Computed values

A15 Mo₃Ir; DFT (r2SCAN); magnetic moment: 0.00 μB/atom
Sr2Rh (I4/m); DFT (r2SCAN); modulus of rigidity (G): 14 GPa; modulus of elasticity in tension: 37 GPa
Sr3Ti2Ge(BO3)6 (P-1); DFT (r2SCAN); incompressibility: 123 GPa
ScNb₄Te₄ (No. 87); r2SCAN+rVV10; magnetic moment: 0.00 μB/atom
Ag₂HgSiTe₄ (No. 7); strained cells' stresses (r2SCAN); longitudinal elastic modulus (AMSET input): 62 GPa
Be₂SiAs₂Te (No. 119), temperature: 300; r2SCAN+rVV10; c-axis lattice thermal conductivity at 300 K from the Boltzmann transport equation with r2SCAN: 44.59 W/(m·K)
Na₁₂HfO₆ (No. 148); DFT (r2SCAN); incompressibility: 23 GPa
trifluorochlorosilane (No. 160); r2SCAN+rVV10; D_calc: 2.22 g/cm³; formation energy with respect to competing phases: 16 meV atom⁻¹; E_coh: 4.67 eV/atom
La₃YO₆ (No. 148); hybrid DFT (HSE06); ΔHf: -3.58 eV/atom
Fe₄Co₄GaAl₄Si₃ (No. 215), spin-orbit: if heavy; DFT (r2SCAN); electrical resistivity due to phonon scattering at 300 K in the direction of highest conductivity (r²SCAN plus any spin-orbit coupling correction): 2.66 micro-ohm cm; r2SCAN electrical resistivity anisotropy ratio (max/min, including any SOC correction): 1.00; phonon-limited resistivity at 77 K from the Ziman formula (r2SCAN, including any spin-orbit correction): 0.16 micro-ohm cm; (1/ρ)(dρ/dT) of the phonon-limited resistivity at 300 K in r2SCAN with any SOC correction: 0.450 % per K; τ_Drude (300 K, r2SCAN, SOC-corrected where applicable): 130.9 fs; plasma frequency ωp (r²SCAN, with any spin-orbit correction): 3.75 eV
BaGaSi₅ (No. 62); DFT (r2SCAN); modulus of rigidity (G): 64 GPa; modulus of elasticity in tension: 149 GPa
Si₂S (No. 194); HSE06+D3; V/N: 21.3 Å³/atom
Si₃C₂S₂ (No. 115); r2SCAN+rVV10; V/N: 14.5 Å³/atom
nitrogen(III) fluoride (221) (No. 198); r2SCAN+rVV10; surface formation energy: 0.07 J/m^2
InAs₇Se₁₂ (No. 7); r2SCAN+rVV10; V/N: 25.1 Å³/atom
tetragonal zirconium oxysulfide, gap: G0W0, wavelength: 193, thickness: 500; DFT (r2SCAN); calculated Kane energy EP of the lowest direct interband transition: 0.00 eV
MgNbO₃ (101̄7) (No. 148); DFT (r2SCAN); E_vac − E_VBM: 3.60 eV
Cu₃₇Ga₉Si₆ (No. 160); DFT (r2SCAN); incompressibility: 149 GPa
LaNiAsO₆ (No. 188); DFT (r2SCAN); largest eigenvalue of κ_lat (r2SCAN, phonon BTE, T = 300 K): 15.92 W/(m·K); κ_lat/α_linear (r2SCAN, 300 K): 3.47 MW/m
CaNi₂Si₂ (No. 139); DFT (r2SCAN); ρph(300 K) along the best-conducting direction (r2SCAN): 12.33 micro-ohm cm; resistivity anisotropy ρ_max/ρ_min (r2SCAN): 1.10; phonon contribution to the resistivity at 77 K (Ziman formula, r2SCAN meta-GGA): 1.73 micro-ohm cm; temperature coefficient of the phonon-limited resistivity at 300 K in r2SCAN: 0.382 % per K; τ_Drude (300 K, r2SCAN): 12.2 fs; ħω_p (r²SCAN): 5.51 eV
inverse spinel magnesium orthostannate (No. 74); DFT (r2SCAN); incompressibility: 147 GPa
Ti3V5Al (Imm2); DFT-PBEsol; magnetic moment: 0.00 μB/atom
lead orthosilicate (001) (No. 14); DFT (r2SCAN); surface formation energy: 0.20 J/m^2
Ba4NiFeRe2O12 (R-3m); DFT (r2SCAN); V/N: 13.1 Å³/atom